Simulation summary

r2SCAN predicts that Si2BAsO8 (#81) has a modulus of rigidity (G) of 36 GPa and a modulus of elasticity in tension of 82 GPa.
r2SCAN predicts that Zr3Nb2 (#166) has a cell volume per atom of 21.0 A^3/atom.
r2SCAN predicts that the (01-14) surface of Cs7Ag4 (P-3m1) has a surface energy γ of 0.11 J m-2.
r2SCAN gives ZnAl3 (#221) a magnetization M of 0.00 μ_B/atom.
r2SCAN gives Ti2MoC3 (P63/mmc) a modulus of rigidity (G) of 216 GPa and a modulus of elasticity in tension of 521 GPa.
r²SCAN+DMFT at 600 K with no U on the anions, paramagnetic gives Mg4Ni6Ge2O12(AsO4) (#8) (remark: as a metal, which may be false) a lowest plasmon energy (DMFT, best-conducting or mean polarization) of 0.55 eV.
r2SCAN predicts that ZnIn2HfN4 (#31) has a r2SCAN-calculated ε_inf of 6.21.
a fit to the RPA's screening (on r²SCAN's bands) predicts that ZnAl2GeN4 (#111) has a range-separation parameter of the model dielectric function of 1.42 Å⁻¹.
r²SCAN+U predicts that Mg3VO4 (#221) (temperature: 300) has a 4-phonon to total scattering rate ratio τ_4ph⁻¹/τ_tot⁻¹ for heat-carrying modes (phonon BTE, r2SCAN+U, 300 K) of 8.3 % and a mean free path at which the normalized cumulative κph reaches 0.5 at 300 K in r²SCAN+U BTE calculations of 84.4 nm.
r²SCAN with independent particles and HSE06's gap, at long wavelengths predicts that LaZn2NbN4 (#121) has a static birefringence Δn (IPA) of 0.101 and a n(0) (IPA) of 2.66.
HSE06 predicts that Dy2MgTiO6 (#6) (remark: 4f levels left out) has a calculated lowest direct bandgap of 4.96 eV and a calculated SOC-corrected band gap of 4.87 eV.
r2SCAN gives LiY2MgSn2Bi2 (P-4m2) a formation enthalpy of -0.66 eV per atom.
r2SCAN gives hP6-tungsten diboride (10-11) a WF of 4.72 eV.
HSE06+D3 gives In2Al3BiSb4 (#160) an energy relative to competing phases of 46 meV per atom.
r2SCAN gives ScBi2 (#129) a calculated density of 9.17 g/cm3, an energy relative to competing phases of 210 meV per atom, an atomisation energy per atom of 3.22 eV per atom and a density of states at the Fermi energy of 0.63 per eV per atom.
r2SCAN gives LiZnBS3 (#9) a magnetization M of 0.00 μ_B/atom.
r2SCAN gives Hf2Ni (I4/mcm) an incompressibility of 139 GPa.
r²SCAN+rVV10 gives ordered Hg0.5Cd0.5Te (331) (#65) (remark: perhaps lowered by a distortion) a surface energy γ of 0.23 J m-2.
r2SCAN predicts that G-phase Ti6Ni16Ge7 has a formation enthalpy of -0.50 eV per atom.
phonons at Γ and the response to a field (r²SCAN) predicts that CsYTe2 (#166) (temperature: 900, bands: hse06, carriers: holes, doping: 19) has a static dielectric constant used in AMSET of 11.6 and an effective polar optical phonon energy ħω_po of 19 meV.
r²SCAN+rVV10, with independent particles predicts that ZrIr2CdBi2 (#122) has an Im(ñ) of the film at 248 nm of 2.54 and a Re(ñ) of the film at 248 nm of 2.52.
r2SCAN gives CuAuSiTe3 (#8) a modulus of rigidity (G) of 23 GPa and a modulus of elasticity in tension of 60 GPa.
r2SCAN predicts that Sc2TiC3 (01-11) (#164) has a surface energy γ of 0.55 J m-2.
r²SCAN+rVV10 predicts that Zr2Nb4In (#65) has an incompressibility of 130 GPa.
r2SCAN gives ScBeB2 (#63) a calculated density of 3.31 g/cm3, an energy relative to competing phases of 39 meV per atom, an atomisation energy per atom of 5.69 eV per atom and a density of states at the Fermi energy of 0.19 per eV per atom.
r2SCAN predicts that NaLi2Zr3Se4S2 (001) (#70) has a surface energy γ of 0.44 J m-2.
r²SCAN+U+rVV10 predicts that VClF2 (#12) has a calculated lowest direct bandgap of 1.15 eV.
Boltzmann equation in PET-OMat, on a structure that the potential relaxed and DFT didn't gives Cu2InMoO4 (#166) (temperature: 300) an off-diagonal fraction κOD/κL at 300 K (phonon Boltzmann transport, MLFF) of 0.77 %, a fractional four-phonon scattering rate Γ4/Γ_tot of heat-carrying phonons at 300 K from the Boltzmann transport equation (BTE) using an ML interatomic potential of 8.4 %, a thermal-conductivity-weighted median phonon mean free path at 300 K from the BTE with a machine-learning interatomic potential of 113.9 nm, a κ_lat (a axis, 300 K, MLIP-BTE) of 17.77 W/(m·K), a MLIP-based phonon thermal conductivity in the b direction at 300 K from Boltzmann transport theory of 17.77 W/(m·K) and a MLIP-based BTE lattice thermal conductivity along c at 300 K of 26.08 W/(m·K).
PBEsol gives the (20-21) surface of Ti3Co3BeB2 (P-62m) (no spin) a WF of 4.32 eV.
r2SCAN predicts that scandium monosulfide (ScS) (#194) has a magnetization M of 0.00 μ_B/atom.
r²SCAN+rVV10 gives KPo4Te3 (#166) (remark: the magnetic order is undecided) a magnetization M of 0.12 μ_B/atom.
Boltzmann equation in r²SCAN gives ZnSi2S (#160) (temperature: 300, grain: 20) a κl,avg (300 K, phonon BTE, r2SCAN) of 19.81 W/(m·K), a lattice contribution to the thermal conductivity along the least conducting axis at 300 K, calculated by solving the BTE with the r²SCAN functional of 17.28 W/(m·K), a max/min LTC anisotropy at 300 K (DFT-r2SCAN + BTE) of 1.22, an average frequency-normalised phonon linewidth at 300 K (Boltzmann transport, r2SCAN) of 0.92 %, a r2SCAN BTE coherent share of κ_lat at 300 K of 0.38 % and an isotropically averaged lattice contribution to the thermal conductivity for a crystallite size of 20 nm at 300 K (DFT, r2SCAN) of 5.3 W/(m·K).